{"compound": "bare Cu(111)", "system": "ordered monolayer of the amine C10H6F17N (R-NH2 → RNH2*, R = 1H,1H,2H,2H-perfluorodecyl), 3.64 molecules per nm², 2 per cell", "method": "BEEF-vdW on rev-vdW-DF2 geometries", "remark": "this kind of calculation missed its lab check; such changes were mostly too negative", "change in work function on coating [eV]": -1.25}
{"compound": "bare monoclinic HfO2(-111)", "system": "ordered monolayer of the phosphonic acid C11H23O3P (R-PO(OH)2 → RPO3H* + H*, R = undec-10-enyl, H* on a surface anion), 4.58 molecules per nm², 2 per cell", "method": "r2SCAN+rVV10 on rev-vdW-DF2 geometries", "remark": "this kind of calculation missed its lab check; such changes were mostly too negative; a proton has passed between the heads, so the equation gives their average form", "change in work function on coating (the step in the vacuum level, with no band bending) [eV]": -0.97}